rev-vdW-DF2 gives adsorbed SiH2I2 on tetragonal WSi2(112) (Si termination, 12.9 O/nm² preadsorbed) (1.24 nm² surface supercell) (remark: the surface itself rearranges; it may split as it lands; may include a further rebuilding of the surface) a shortest I-Si distance (adsorbate I, surface Si) of 3.04 angstrom, a maximum I-Si bond length within the adsorbate of 2.48 angstrom and a maximum Si-H bond length within the adsorbate of 1.49 angstrom.
rev-vdW-DF2 predicts that atomic I adsorbed on Si-terminated CoSi2(111) precovered with 1.3 iPr-amd per nm² (1.49 nm² cell, iPr-amd: N,N'-diisopropylacetamidinate) has a shortest I-Si distance (adsorbate I, surface Si) of 2.69 angstrom and a shortest I-Co distance (adsorbate I, surface Co) of 2.77 angstrom.